| Compound | Case | Theory | Remark | Result |
|---|---|---|---|---|
| diamond(110):H | neutral Al atom on C's site, 1.07 nm² cell | rev-vdW-DF2//r2SCAN+rVV10 | r2SCAN+rVV10 missed its lab check | segregation energy from the fifth atomic layer to the surface layer (negative if favourable) -3.51 eV; energy of segregation to atomic layer 3 from atomic layer 5 (negative values favor segregation) -0.37 eV; segregation energy from the fifth atomic layer to the fourth atomic layer (negative if favourable) -0.07 eV; segregation energy from the fifth atomic layer to the top atomic layer, with that site's H gone to the gas as ½ H2 (negative if favourable) -2.84 eV |
| gaseous Pt(CO)3(py) | name: tricarbonyl(pyridine)platinum | binary-encounter-Bethe (BEB) theory on Hartree-Fock orbitals with an ωB97M-V threshold | not checked against measurements | electron-impact total ionization cross section (TICS) at 10 eV 0.445 Å²; electron-impact total ionization cross section (TICS) at 12 eV 1.58 Å²; electron-impact total ionization cross section (TICS) at 15 eV 3.74 Å²; electron-impact total ionization cross section (TICS) at 20 eV 7.96 Å²; electron-impact total ionization cross section (TICS) at 30 eV 15.8 Å²; electron-impact total ionization cross section (TICS) at 50 eV 23.0 Å² |